Calculated properties

[GGA-PBEsol] Pt8GaCu7 [P2/m], far pair: density of electronic states g(E) within roughly 0.4 eV on either side of the Fermi level = 0.497 states/eV per atom
[GGA-PBEsol] ScPd [Pm-3m], In substituting for Pd, 1 in 16: substitution energy = 1.1 eV
[r²SCAN] (010) Ca2Pt2Cd surface [Immm], slab thickness = 11.6 Å: surface energy γ = 1.1 J/m²
[r2SCAN+D3(BJ)-ATM+SOC] (110) TiV2Ir surface [F-43m], slab thickness = 6.4 Å: density of electronic states g(E) within roughly 0.2 eV on either side of the Fermi level = 1.186 states/eV per atom
[vdW-DF-cx] TaMo7 [R-3m], W substituting for Mo (site 2 of 4), 1 in 28 (remark: doubtful: it includes the strain energy of another functional's geometry): substitution energy = 0.0 eV
[HSE06+D3(BJ)] Ta2Mo3S5Se5 [Cm], atomically thin sheet, layer number N = 1 (remark: doubtful: it includes the strain energy of another functional's geometry): E_form = -0.8 eV atom⁻¹
[PET-MAD-S 1.6 (machine-learned potential)] Mg3Y3IrZn2 [P-62m] (remark: without LO-TO splitting): ω_max(Γ) = 286 cm-1
[r2SCAN+SOC] SrCaAg [C2/m]: density of electronic states g(E) within roughly 0.2 eV on either side of the Fermi level = 0.719 states/eV per atom
[r2SCAN+SOC] MgLa2Sn9 [P4/mmm], neutral La vacancy, 24-atom host supercell, chemical potentials taken from the elemental phases: defect formation enthalpy ΔH_f = 2.9 eV
[LDA] (110) pyrite-type SiN2 surface, slab thickness = 4.7 Å: E_vac − E_CBM = 5.3 eV
[rev-vdW-DF2] (111) Sc3Sn surface [Pm-3m], slab thickness = 10.3 Å: density of electronic states g(E) within roughly 0.2 eV on either side of the Fermi level = 1.894 states/eV per atom
[r²SCAN] (100) HfRh2Al5 surface [I4/mmm], slab thickness = 6.1 Å: surface energy γ = 2.0 J/m²
[HSE] (10-11) Co2Cu2Al surface [R-3m], slab thickness = 6.6 Å: net magnetization = 0.7 μ_B/atom
[optB86b-vdW] NiAu, film with its surfaces parallel to the (001) planes, thickness of about 14 Å, with substitution of the outermost Au by Ag: workfunction = 4.5 eV
[HSE] AuRhGeS4 [Imma]: calculated bandgap energy = 1.4 eV
[r2SCAN+SOC] (100) PdAu surface [Pmma], slab thickness = 11.7 Å: calculated bandgap energy = 0.0 eV
[GGA-PBEsol] Nb4B2SnAs [P-6m2], vanadium substitutional on Nb (site 1 of 2), 1 out of 16: density of electronic states g(E) within roughly 0.4 eV on either side of the Fermi level = 0.362 states/eV per atom
[TASK] Rb3BiS4 [I-43m]: calculated bandgap energy = 2.1 eV
[rev-vdW-DF2] (010) BaSn5Te6 surface [C2/m], slab thickness = 6.8 Å: workfunction = 4.7 eV
[AM05] Au6Si [P4/mmm], neutral N interstitial, 28-atom cell: density of electronic states g(E) within roughly 0.4 eV on either side of the Fermi level = 0.302 states/eV per atom
[r2SCAN+D3(BJ)-ATM+SOC] (10-10) V6Au surface [R-3], slab thickness = 16.1 Å: density of electronic states g(E) within roughly 0.2 eV on either side of the Fermi level = 1.024 states/eV per atom
[HSE] La5Zn4Al [P4/mmm]: density of electronic states g(E) within roughly 0.2 eV on either side of the Fermi level = 0.853 states/eV per atom
[r2SCAN+D3(BJ)-ATM] (110) Ta4Ru surface [I4/m], slab thickness = 5.1 Å: density of electronic states g(E) within roughly 0.2 eV on either side of the Fermi level = 1.533 states/eV per atom
[MS-PBEl] Mg3HfAu4 [P4/mmm], (110) surface, 11.4 Å film (remark: doubtful: it includes the strain energy of another functional's geometry): surface energy γ = 1.1 J/m²